Computed values

## Zr2Ti2Mn3Rh (P4/mmm), 4:4 superlattice
PET-OMat-S (machine-learned potential) results
remark: doubtful: it relaxed to a cell whose proportions differ from the given one's by over 8%
formation energy: -0.35 eV per atom

## SiGeS4 (P-3m1), 2 + 2 superlattice
PET-OMAD-S+D3(BJ) (machine-learned potential) results
volume: 17.5 Å³ per atom

## Nb4Co6SiGe (P-3m1), 1:1 superlattice
WC results
density of states within about 0.4 eV of the Fermi level: 1.158 states/eV per atom

## FeNiZn4CdAg (Pmm2), 2:2 superlattice
DFT-PBEsol results
volume: 13.9 Å³ per atom

## MoWSiGe3 (Amm2), 1:1 superlattice
r²SCAN-L results
volume: 14.8 Å³ per atom

## Pd2CuNiIn4Bi2 (P3m1), 2 + 2 superlattice
AM05 results
remark: doubtful: it includes the strain energy of another functional's geometry
formation energy: -0.14 eV per atom

## BaGa3Si (I4mm)
DFT-r2SCAN results
volume: 21.9 Å³ per atom

## RuCoCuAl (P4mm)
DFT (LDA) results
magnetic moment: 0.36 μB per atom

## MoWCoNi (P4/mmm), 2:2 superlattice
DFT-r2SCAN results
remark: doubtful
volume: 13.1 Å³ per atom

## Mg2SeS (Pmc2_1), 1:1 superlattice
DFT-HSE06 results
electron effective mass: 0.24 electron masses

## Cu2AlGaO4 (P2/c), 2:2 superlattice
DFT-PBEsol results
remark: doubtful
hole mass (harmonic mean over directions): 1.050 m_e

## Co4LiGaGe2 (P4/mmm), 1:1 superlattice
DFT-r2SCAN results
density of states within about 0.4 eV of the Fermi level: 0.575 states/eV per atom

## HfMn2Co2Zn (P-4m2), 2 + 2 superlattice
PBEsol+DMFT results
largest lasting moment of a d shell in the paramagnet: 1.218 μB
largest instantaneous moment of a d shell: 2.303 μB
mass enhancement of the quasiparticles: 2.176

## NiPdB (P4/mbm), 1:1 superlattice
DFT-r2SCAN results
formation energy: -0.13 eV per atom

## TaNb3Ni4 (I4mm)
DFT-PBEsol results
volume: 14.1 Å³ per atom

## ramsdellite TiO2 (Pnma)
DFT-HSE06 results
calculated band gap: 4.12 eV
experimental value: TiO2 (phase not stated): band gap = 3.0 eV (bulk)

## Fe6Sc2N (P4/mmm)
HLE17 results
magnetic moment: 1.31 μB per atom

## Co2Cu (I4/mmm)
WC results
magnetic moment: 1.02 μB per atom

## TaTiCo2Pt2Al2 (Pmm2), 1:1 superlattice
MACE-MPA-0 (machine-learned potential) results
volume: 14.1 Å³ per atom

## FeRuAlP (Pmm2), 1:1 superlattice
DFT-r2SCAN results
calculated band gap: 0.00 eV

## Rb2ZrI3Br3 (R-3m), 2 + 2 superlattice
DFT (LDA) results
formation energy: -2.01 eV per atom

## Ba2CuAgSb2 (P-6m2), 1:1 superlattice
DFT-HSE06 results
volume: 30.8 Å³ per atom

## alpha-PtO2 (P-3m1)
EV93 results
electron effective mass: 0.97 electron masses

## LaRh2Si2O (I4/mmm)
SevenNet-l3i5 (machine-learned potential) results
shear modulus (Hill average): 26.01 GPa
Young's modulus (Hill average): 73.90 GPa
elastic constant C11: 184.6 GPa
elastic constant C12: 126.5 GPa
elastic constant C13: 143.0 GPa
elastic constant C33: 215.9 GPa